First-principles data

Formula, System, Method, Average strain perpendicular to the loading direction [%]
InGaO3 II, uniaxial strain ∥ [0001]: -1.6%, PBEsol, 0.527